r²SCAN+rVV10 run on Se (10-10)/In2Ge2O7 (010) stack finished: work of separation = 0.58 J/m², shortest distance across = 2.54 Å, interface dipole = -0.96 eV
r²SCAN+rVV10 with HSE06 band edges run on MgAl2Se4 (0001)/BaO2H2 (001) heterojunction finished: valence offset (film less substrate) = 0.64 eV, conduction offset (film less substrate) = -3.88 eV